First-principles data

When Mn1 Ni4 Sb3 Y2 [P4̄m2] is calculated with PBEsol, the density ρ is 7.844 g/cm^3, the avg. NN distance rNN is 2.591 angstrom, the cell length a is 4.133 angstrom, the c-axis lattice parameter is 10.32 angstrom and the average distance from the Sb site to its first coordination shell is 2.474 angstrom. When YAgO2 [R-3m] is calculated with mBEEF (remark: doubtful), the reciprocal of the direction-averaged inverse hole effective mass is 1.296 m_0. We ran HSE06 on Ba5 O1 Sb2 Se1 [P4/mmm] and found that its calculated minimum vertical band gap is 1.166 eV, its shear modulus (VRH average) is 21.71 GPa, its Hill-averaged Young's modulus is 54.27 GPa, its elastic modulus C11 is 69.85 GPa, its elastic modulus C12 is 18.97 GPa and its elastic modulus C13 is 20.07 GPa. When Hg1 Pb4 Te5 [I4/mmm] is calculated with PBEsol, the mean atomic volume is 32.2 Å³ per atom. We ran MVS on In3 La2 S6 Y1 [C2/m] and found that its reciprocal of the direction-averaged inverse hole effective mass is 0.375 m_0. We ran AM05 on Au3 In1 Ni1 [I4mm] (-1% biaxial strain in the (100) plane) and found that its density of electronic states g(E) within roughly 0.2 eV on either side of the Fermi level is 0.571 states/eV per atom. We ran PBEsol on Ge2 Hg1 Mg1 P4 [I4̄] and found that its mean atomic volume is 22.0 Å³ per atom. We ran r2SCAN+D3(BJ) on C10Br8N2 [P21/c] (at 3 GPa) and found that its lowest optical phonon frequency at Γ (imaginary shown as negative) is 26.93 1/cm. We ran PET-OMat-S (machine-learned potential) on Cu4 Ge1 Si3 Zr4 [Pm] and found that its lowest optical phonon frequency at Γ (imaginary shown as negative) is 95.79 1/cm. When Ca1 Ga2 Sb1 [P4/mmm] is calculated with r2SCAN+SOC, the mean atomic volume is 23.0 Å³ per atom. We ran r2SCAN on Cd4 Pb2 Se3 Te3 [Cm] and found that its electron effective mass m* is 0.37 m_0. We ran r2SCAN on Bi2 Pb2 S7 [Imma] and found that its mean atomic volume is 26.7 Å³ per atom. We ran PBEsol on V2O5 [C2/c] (on the lattice of Ta2O5) and found that its calculated bandgap energy is 1.28 eV. In the lab, V2O5 (Pmmn) shows a band gap of 2.17 eV (n-type, bulk oxide). When Ga2 N5 Sc3 [C2/m] (+3% biaxial strain in the (010) plane) is calculated with HSE06, the calculated minimum vertical band gap is 2.818 eV. We ran GAM on SnSi5 [R32] and found that its elastic modulus C13 is 27.27 GPa, its elastic modulus C33 is 191.7 GPa, its elastic modulus C44 is 46.14 GPa, its Poisson's ratio (Hill) is 0.210, its Vickers hardness (empirical model) is 8.749 GPa and its aggregate compressional wave velocity VP is 6.968 km s⁻¹. When C4 Ta1 Ti5 [P3m1] is calculated with MS-PBEl, the magnetic moment per atom is 0.09 Bohr magnetons per atom. We ran HSE12s on Nb2Co2GaBi [I-42d] and found that its mean atomic volume is 16.5 Å³ per atom. We ran PBEsol+D3 on Ba1 Ga2 In1 Zn1 [I4̄m2] (on the lattice of BaZnGa2Al) and found that its density of electronic states g(E) within roughly 0.2 eV on either side of the Fermi level is 0.279 states/eV per atom. We ran EAM (force field) on Al7 Co1 Cu4 [Cmm2] and found that its mean atomic volume is 15.3 Å³ per atom. When F6 Ga1 Tl1 [R3̄] is calculated with SevenNet-0 (machine-learned potential), the formation energy per atom is -2.17 eV atom⁻¹. When Al1 Mn1 [P4/mmm] (+1.5% uniaxial strain along [110]) is calculated with PBEsol+DMFT, the largest long-lived d-shell local moment in the paramagnetic state is 2.254 μB and the maximum equal-time d-shell moment is 2.751 μB. We ran r2SCAN on VAg6In [P4/mmm] (remark: not the ground state) and found that its elastic modulus C13 is 91.60 GPa, its elastic modulus C33 is 105.1 GPa, its elastic modulus C44 is 51.35 GPa, its maximum site-projected spin moment is 2.894 μB, its Poisson's ratio (Hill) is 0.377 and its aggregate compressional wave velocity VP is 3.717 km s⁻¹. When Ge1 Pd1 S1 [Pca2₁] (+1.5% biaxial strain in the (010) plane) is calculated with PET-MAD-S 1.6 (machine-learned potential), the mean atomic volume is 17.7 Å³ per atom. When C₆H₄Br₂S [P2₁/c] (at 1 GPa) is calculated with RS-DDH, the calculated bandgap energy is 4.30 eV. When Co1 Hf1 Ni1 Si2 [Cccm] (+1.2% biaxial strain in the (001) plane) is calculated with MACE-MPA-0 (machine-learned potential), the mean atomic volume is 13.8 Å³ per atom. We ran HSE06 on Ca3 Ga2 O6 [I4/mmm] (-1% uniaxial strain along [100]) and found that its reflectance at 589 nm is 9.310 %, its refractive index at 589 nm is 1.878, its extinction coefficient at 589 nm is 0.000, its refractive index at 193 nm is 2.177 and its extinction coefficient at 193 nm is 0.232. We ran BEEF-vdW on Cd4ZnS5 [I-4m2] and found that its elastic modulus C13 is 46.42 GPa, its elastic modulus C33 is 69.62 GPa, its elastic modulus C44 is 25.06 GPa, its median photon energy hν for optical transitions is 5.528 eV, its Poisson's ratio (Hill) is 0.347 and its aggregate compressional wave velocity VP is 4.183 km s⁻¹. We ran N12 on Al5 Co2 Hf1 [I4/mmm] and found that its density of electronic states g(E) within roughly 0.2 eV on either side of the Fermi level is 0.474 states/eV per atom. When Fe2 Pb3 Rh8 Sn1 Zn2 [I4/mmm] is calculated with PBEsol, the magnetic moment per atom is 0.49 Bohr magnetons per atom. When C2 Hf4 N3 W1 [I4mm] is calculated with OFR2, the calculated bandgap energy is 0.00 eV. We ran HSE06 on RhNiCu5 [Cm] and found that its magnetic moment per atom is 0.09 Bohr magnetons per atom. We ran rev-vdW-DF2 on Mo2 Se6 V1 [C2/m] and found that its density of electronic states g(E) within roughly 0.2 eV on either side of the Fermi level is 0.413 states/eV per atom, its spin polarisation of the electronic states near the Fermi level is 40.63 % and its maximum site-projected spin moment is 0.389 μB.